Calculated properties

PBEsol ΔSCF on HSE06 geometries run on SiO2/Si0.75Ge0.25(001) strained to Si, Ge atom (bonded to 4 Si at 2.39 to 2.53 Å; 2.3 Å from the defect's centre; 0.5 Å into the Si0.75Ge0.25 from the interface) at a Ge vacancy (charge 0; 2.1 Å into the Si0.75Ge0.25 from the interface) in a stack (remark: atoms' shifts narrowly missed their lab check; one small model of the interface; the alloy is an ordered stand-in) finished: core-level Ge 2p binding-energy shift (relative to the same atom without the defect) = -0.19 eV, initial-state part of the Ge 2p shift (relative to the same atom without the defect) = -0.20 eV, final-state (screening) part of the Ge 2p shift (relative to the same atom without the defect) = 0.01 eV
PBEsol ΔSCF on HSE06 geometries run on pseudomorphic Ge on Si(001), Ge atom (bonded to 2 Si at 2.41 to 2.57 Å and 2 Ge at 2.44 Å; 4.2 Å from the defect's centre; 0.6 Å into the Ge from the interface) at interstitial H (charge -1; 1.9 Å into the Si from the interface) in a stack (remark: atoms' shifts narrowly missed their lab check; one small model of the interface) finished: core-level Ge 2p binding-energy shift (relative to the same atom without the defect) = -0.55 eV, initial-state part of the Ge 2p shift (relative to the same atom without the defect) = -0.51 eV, final-state (screening) part of the Ge 2p shift (relative to the same atom without the defect) = -0.04 eV
r2SCAN ΔSCF run on α-quartz GeO2 (P3_121, no. 152), oxygen–germanium divacancy (V(O)–V(Ge)), charge -2, atom: Ge with 4 O at 1.68 to 1.81 Å, 3.0 Å from the defect (remark: such values missed their lab check; an unsure alignment) finished: core-level Ge 2p binding-energy shift (relative to the perfect crystal) = -2.02 eV, initial-state part of the Ge 2p shift (relative to the perfect crystal) = -1.97 eV
r2SCAN ΔSCF run on cubic Y2O3, vacancy–Ge defect pair (V(O)–Ge(Y)), charge -1, on the Y site with 6 O at 2.25 to 2.33 Å, atom: Ge with 2 O at 1.91 to 1.92 Å and 2 Y at 3.00 to 3.01 Å, part of the defect (remark: such values missed their lab check) finished: core-level Ge 2p binding-energy shift (relative to Ge on Y's site at charge +1) = -2.89 eV, initial-state part of the Ge 2p shift (relative to Ge on Y's site at charge +1) = -1.96 eV, final-state (screening) part of the Ge 2p shift (relative to Ge on Y's site at charge +1) = -0.93 eV
HSE06 ΔSCF run on GeO2 on Ge(001), Ge atom (bonded to 1 O at 1.76 Å and 3 Ge at 2.52 to 2.67 Å; 1.4 Å from the defect's centre; 1.4 Å into the Ge from the interface) at an O vacancy (charge 0; 0.9 Å into the Ge from the interface) in a stack (remark: atoms' shifts narrowly missed their lab check; one small model of the interface) finished: core-level Ge 2p binding-energy shift (relative to the mean line inside the Ge without the defect) = 0.53 eV
PBEsol ΔSCF on r2SCAN geometries run on Ge, S–C defect pair (S(Ge)–C(Ge)), at the measured lattice, charge 0, atom: Ge with 1 C at 1.94 Å and 3 Ge at 2.46 to 2.51 Å, 1.9 Å from the defect (remark: such values missed their lab check; one k-point can split like atoms by about 0.3 eV) finished: core-level Ge 2p binding-energy shift (relative to the perfect crystal) = 0.03 eV
PBEsol ΔSCF on r2SCAN geometries run on wurtzite AlN (P63mc), Ge on Al's site next to S on N's site, charge 0, atom: Ge with 3 N at 2.00 Å, 2 Al at 2.47 to 2.48 Å and 1 S at 2.49 Å, part of the defect (remark: such values missed their lab check) finished: core-level Ge 2p binding-energy shift (relative to Ge on Al's site at charge +1) = -2.07 eV
PBEsol ΔSCF on HSE06 geometries run on fully strained Si0.5Ge0.5 on Si(001), Ge atom (bonded to 3 Si at 2.37 to 2.41 Å and 1 Ge at 2.44 Å; 3.8 Å from the defect's centre; 4.9 Å into the Si0.5Ge0.5 from the interface) at a Ge vacancy (charge -1; spin moment 1 μB; 2.1 Å into the Si0.5Ge0.5 from the interface) in a stack (remark: atoms' shifts narrowly missed their lab check; one small model of the interface; the mean of any spin-split line) finished: core-level Ge 2p binding-energy shift (relative to the mean line inside the Si0.5Ge0.5 without the defect) = -0.30 eV
r2SCAN ΔSCF run on hexagonal La2O3, Ge–Al defect pair (Ge(La)–Al(La)), charge -1, atom: Ge with 3 O at 1.94 to 1.98 Å, part of the defect (remark: such values missed their lab check) finished: core-level Ge 2p binding-energy shift (relative to Ge on La's site at charge +1) = -1.47 eV, initial-state part of the Ge 2p shift (relative to Ge on La's site at charge +1) = -1.22 eV, final-state (screening) part of the Ge 2p shift (relative to Ge on La's site at charge +1) = -0.25 eV
r2SCAN ΔSCF on HSE06 geometries run on SiO2 on relaxed Si0.5Ge0.5(001), Ge atom (bonded to 2 Si at 2.45 to 2.46 Å and 1 Ge at 2.53 Å; 0.0 Å from the defect's centre; 0.7 Å into the Si0.5Ge0.5 from the interface) at a Ge dangling bond (backed by two Si and one Ge) (charge -1; 0.7 Å into the Si0.5Ge0.5 from the interface) in a stack (remark: atoms' shifts narrowly missed their lab check; one small model of the interface; the alloy is an ordered stand-in) finished: core-level Ge 2p binding-energy shift (relative to the mean line inside the Si0.5Ge0.5 without the defect) = -1.18 eV
PBEsol ΔSCF on r2SCAN geometries run on monoclinic ZrO2, N–Ge defect pair (N(O)–Ge(Zr)), charge +1, on the O site with 3 Zr at 2.05 to 2.16 Å, atom: Ge with 4 O at 1.79 to 1.98 Å and 1 N at 1.88 Å, part of the defect (remark: such values missed their lab check) finished: core-level Ge 2p binding-energy shift (relative to Ge on Zr's site at charge 0) = -0.02 eV